amorphous HfO2 with 6.7 OH per 100 Å² of surface, reaction C5H10F3OSi* + H* → C5H11F3OSi at a full inhibitor layer of (dimethylamino)dimethyl(3,3,3-trifluoropropyl)silane (bound by SiMe2(C2H4CF3)(NMe2) + H* → SiC5H10F3* + C2H7N; 1.7 per nm²), A = 1.19 nm² per cell / transition-state theory on optB88-vdW//r2SCAN+rVV10 (remark: r2SCAN+rVV10 missed its lab check on layers' densities and losses; one patch of a glass that a learned potential made) / log₁₀ of the net reaction rate per surface site (s⁻¹) at 150 °C, side reactions ignored -8.3 / log₁₀ of the net reaction rate per surface site (s⁻¹) at 250 °C, side reactions ignored -3.0 / log₁₀ of the net reaction rate per surface site (s⁻¹) at 350 °C, side reactions ignored 0.6 / log₁₀ of the net reaction rate per surface site (s⁻¹) at 450 °C, side reactions ignored 3.1